Ar (Pm-3n)
functional: r²SCAN+D3(BJ)
remark: doubtful: two programs disagree under rVV10
lowest optical phonon frequency at Γ (imaginary shown as negative): 15.12 cm^-1

CaAg (Cmcm)
functional: GGA-PBEsol
lowest optical phonon frequency at Γ (imaginary shown as negative): 78.76 cm^-1

AuSnSb2 (Cmmm), at 1 GPa
functional: HSE
lowest optical phonon frequency at Γ (imaginary shown as negative): 41.43 cm^-1

zinc blende HgSe, uniaxially strained by -1.5% along [111]
functional: PBEsol+D3(BJ)
lowest optical phonon frequency at Γ (imaginary shown as negative): 137.1 cm^-1

kesterite Cu2ZnGeS4, +3% (110) biaxial strain
functional: r²SCAN
lowest optical phonon frequency at Γ (imaginary shown as negative): 75.07 cm^-1

GaAl3P3Sb (Cm), at 1 GPa
functional: GFN1-xTB (tight binding)
lowest optical phonon frequency at Γ (imaginary shown as negative): 29.43 cm^-1

BaIrGa2 (R-3m)
functional: PET-OMat-S (machine-learned potential)
lowest optical phonon frequency at Γ (imaginary shown as negative): 63.65 cm^-1

SrSnF6 (Fm-3m)
functional: LDA
lowest optical phonon frequency at Γ (imaginary shown as negative): -31.23 cm^-1
ε_∞ (isotropic average): 1.889
mean long-wavelength refractive index: 1.374
refractive index difference n_e − n_o: 0.000

B7P2Bi3Sb2 (R3m)
functional: GGA-PBEsol
lowest optical phonon frequency at Γ (imaginary shown as negative): 40.82 cm^-1

CuZnGe (F-43m)
functional: AM05
lowest optical phonon frequency at Γ (imaginary shown as negative): 149.0 cm^-1

PbGe3Se2Te2 (Cm)
functional: GGA-PBEsol
lowest optical phonon frequency at Γ (imaginary shown as negative): 46.84 cm^-1

TaWV2S8 (Pmm2), +0.8% (010) biaxial strain
functional: rVV10
lowest optical phonon frequency at Γ (imaginary shown as negative): 22.52 cm^-1

SnHfO3 (R3m), -4.5% biaxial strain in the (0001) plane
functional: GGA-PBEsol
lowest optical phonon frequency at Γ (imaginary shown as negative): 133.0 cm^-1
ε_∞ (isotropic average): 6.016
mean long-wavelength refractive index: 2.453
refractive index difference n_e − n_o: -0.039

Zn2SeCl2 (P-3m1), at the lattice parameters of Zn2SCl2
functional: PBEsol+D3
lowest optical phonon frequency at Γ (imaginary shown as negative): 86.83 cm^-1

InGa2N2As (Imm2), -0.75% (001) biaxial strain
functional: r²SCAN
lowest optical phonon frequency at Γ (imaginary shown as negative): 68.21 cm^-1

ordered GaAs0.25Sb0.75 (Pmm2)
functional: PET-OMat-S (machine-learned potential)
lowest optical phonon frequency at Γ (imaginary shown as negative): 48.93 cm^-1

1T-PdSe2 (P-3m1), -1% uniaxial strain along [0001]
functional: HSE
lowest optical phonon frequency at Γ (imaginary shown as negative): 145.7 cm^-1

Ag2BiAsO6 (C2)
functional: GGA-PBEsol
lowest optical phonon frequency at Γ (imaginary shown as negative): 67.71 cm^-1

MgLaNO (Pmc2_1)
functional: r²SCAN+D3(BJ)-ATM
lowest optical phonon frequency at Γ (imaginary shown as negative): 88.80 cm^-1
ε_∞ (isotropic average): 5.163
mean long-wavelength refractive index: 2.272

SrIrZn2 (R3m), -1.5% biaxial strain in the (0001) plane
functional: GGA-PBEsol
lowest optical phonon frequency at Γ (imaginary shown as negative): 70.25 cm^-1

TiNbVBi (I4/mmm), +1% biaxial strain in the (100) plane
functional: HISS
lowest optical phonon frequency at Γ (imaginary shown as negative): 52.64 cm^-1

MgPdAgIn (F-43m)
functional: HSE
lowest optical phonon frequency at Γ (imaginary shown as negative): 89.34 cm^-1

Nb2Ni3RhAl6 (I4mm), at 5 GPa
functional: r²SCAN
lowest optical phonon frequency at Γ (imaginary shown as negative): 133.8 cm^-1

Ti2RhPtSi2 (P-6m2)
functional: r²SCAN
lowest optical phonon frequency at Γ (imaginary shown as negative): 42.65 cm^-1